First-principles data

GGA-PBEsol gives the (10-10) face of Ir2AlSi2 (iridium aluminum silicide) [No. 164] (slab thickness = 10.7 Å) a surface energy σ of 2.1 J/m2.

GGA-PBEsol gives the (11-20) face of RuPt intermetallic [No. 187] (slab thickness = 5.5 Å) a surface energy σ of 2.8 J/m2.

MACE-MPA-0 (machine-learned potential) gives the (0001) surface of MoSn2 [P6222] (7.4 Å film) a surface energy σ of 0.8 J/m2.

PW91 predicts that the (10-10) face of HfN (hafnium nitride) [No. 194] (slab thickness = 10.9 Å) (remark: doubtful: it includes the strain energy of another functional's geometry) has a surface energy σ of 2.1 J/m2.

GGA-PBEsol predicts that the (100) face of Au2SnTe3 (gold tin telluride) [No. 44] (slab thickness = 4.6 Å) has a surface energy σ of 0.2 J/m2.

GGA-PBE gives the (110) face of Ru2Pt2NiAl5 intermetallic [No. 99] (slab thickness = 4.4 Å) a surface energy σ of 1.7 J/m2.

GGA-PBEsol predicts that the (11-20) surface of LaNi2Si [R-3m] (4.0 Å film) has a surface energy σ of 1.6 J/m2.

GGA-PBEsol predicts that the (010) face of Ni2GaAs (nickel gallium arsenide) [No. 26] (slab thickness = 5.7 Å) has a surface energy σ of 1.6 J/m2.

PET-OMat-S (machine-learned potential) predicts that the (11-20) face of AgBiS2 (silver bismuth sulfide) [No. 166] (slab thickness = 6.0 Å) has a surface energy σ of 0.6 J/m2.

GGA-PBE predicts that the (100) face of YTaO4 (yttrium tantalum oxide) [No. 4] (slab thickness = 15.3 Å) (remark: doubtful: it includes the strain energy of another functional's geometry) has a surface energy σ of 1.1 J/m2.

MACE-MPA-0 (machine-learned potential) gives the Al1 C1 In1 O1(11-20) surface [No. 156] (slab thickness = 5.2 Å) a surface energy σ of 0.6 J/m2.

MACE-MPA-0 (machine-learned potential) predicts that the L10 FePt(101) surface [No. 123] (slab thickness = 8.7 Å) has a surface energy σ of 1.7 J/m2.

GGA-PBE predicts that the (110) surface of LiAg2Cd [P4/mmm] (9.1 Å film) (remark: doubtful: it includes the strain energy of another functional's geometry) has a surface energy σ of 0.6 J/m2.

GGA-PBE predicts that the (11-20) face of CdHg2Se3 (cadmium mercury selenide) [No. 156] (slab thickness = 8.7 Å) (remark: doubtful: it includes the strain energy of another functional's geometry) has a surface energy σ of 0.2 J/m2.

GGA-PBE gives the (010) face of InSe (indium selenide) [No. 58] (slab thickness = 11.1 Å) (remark: doubtful: it includes the strain energy of another functional's geometry) a surface energy σ of 0.4 J/m2.

GGA-PBEsol predicts that the Ge1 Si1 W1(001) surface [No. 63] (slab thickness = 11.5 Å) has a surface energy σ of 2.2 J/m2.

MACE-MPA-0 (machine-learned potential) predicts that the (10-10) face of sudburyite (PdSb) [No. 194] (slab thickness = 3.6 Å) has a surface energy σ of 0.5 J/m2.

GGA-PBEsol predicts that the ordered NiGe0.5Si0.5(010) surface [No. 26] (slab thickness = 11.5 Å) (remark: doubtful: it includes the strain energy of another functional's geometry) has a surface energy σ of 2.4 J/m2.

LDA gives the ε-Cu3Sn(100) surface [No. 59] (slab thickness = 6.3 Å) a surface energy σ of 1.2 J/m2.

PET-OMAD-S+D3(BJ) (machine-learned potential) gives the β-Sn3N4(0001) surface [No. 176] (slab thickness = 5.2 Å) a surface energy σ of 2.0 J/m2.

PET-OMat-S (machine-learned potential) gives the As1 In5 N1 P3(010) surface [No. 44] (slab thickness = 6.1 Å) a surface energy σ of 0.6 J/m2.

PET-OMat-S (machine-learned potential) predicts that the (110) surface of Nb2Cr2CN [P4mm] (4.3 Å film) has a surface energy σ of 1.7 J/m2.

GGA-PBE predicts that the (010) surface of LiAgCo2O4 [C2/m] (4.3 Å film) (remark: doubtful: it includes the strain energy of another functional's geometry) has a surface energy σ of 1.3 J/m2.

PBEsol+D3(BJ) predicts that the (0001) face of CaMg2Bi2 intermetallic [No. 164] (slab thickness = 22.8 Å) (remark: doubtful: it includes the strain energy of another functional's geometry) has a surface energy σ of 0.8 J/m2.